Calculated properties

* SbNS2Cl6 [Immm]: r2SCAN+rVV10 ΔEf -0.53 eV/atom
* ThRuSi₃ [I4mm]: r²SCAN ΔEf -0.75 eV/atom
* BaPbSn₂ [P4/mmm]: r²SCAN ΔEf -0.39 eV/atom
* LaInH₆ [R-3]: r2SCANh ΔEf -0.23 eV/atom
* KAlSi2O6 [P21]: GGA-PBEsol ΔEf -2.81 eV/atom; vs experimental value: KAlSi2O6 (leucite, I41/a): formation enthalpy = -721.7 kcal/mol (298 K)
* ZnPt(CN)₄ [I4/mmm]: r²SCAN ΔEf 0.18 eV/atom
* LaRhGe [Pnma]: r²SCAN ΔEf -0.95 eV/atom
* Li₅PdSe [P4/mmm]: r²SCAN ΔEf -0.68 eV/atom
* Sn3Se2Br2 [R-3m]: r2SCAN+rVV10 ΔEf -0.57 eV/atom
* HgCd₃Te₄ [I-42m]: r²SCAN ΔEf -0.34 eV/atom
* CuMg₃O₄ [Cmmm]: r²SCAN ΔEf -2.37 eV/atom
* KNO₂ [Imm2]: r²SCAN ΔEf -0.98 eV/atom; vs experimental value: KNO2 (phase not stated): formation enthalpy = -88.5 kcal/mol (298 K)